Calculated properties

We ran rev-vdW-DF2 with HSE06 band edges on interstitial Mg in hexagonal La2O3 in P-3m1 (with the pure elements as reservoirs) (remark: a lower state may be missing; not checked against measurements) and found that its energy of defect formation with the Fermi level at the gap centre is 0.56 eV and its preferred defect charge q with the electron chemical potential at mid-gap is 2 e.
We ran HSE on P replacing As (P(As)) in zinc-blende aluminum arsenide in #216 (μi = μi(pure element) for every species) (remark: not checked against measurements) and found that its energy of defect formation with the Fermi level at the gap centre is -0.20 eV, its preferred defect charge q with the electron chemical potential at mid-gap is 0.00 e and its defect formation energy ΔHD,q (q = 0, EF = EV) is -0.20 eV.
We ran r2SCAN with HSE06 band edges on Na on Al's site in YAG (Y3Al5O12) in Ia-3d (on the 16a site with 6 O neighbours at a mean 1.92 Å, with the pure elements as reservoirs) (remark: a lower state may be missing; not checked against measurements) and found that its energy of defect formation with the Fermi level at the gap centre is 6.00 eV and its preferred defect charge q with the electron chemical potential at mid-gap is -2 e.
When interstitial Na (Na(i)) in zinc-blende gallium antimonide (μi = μi(pure element) for every species) is calculated with HSE (remark: an unsure finite-size correction; a lower state may be missing; not checked against measurements), the energy of defect formation with the Fermi level at the gap centre is 0.31 eV, the preferred defect charge q with the electron chemical potential at mid-gap is 1 e and the defect formation energy ΔHD,q (q = +1, EF = EV) is -0.13 eV.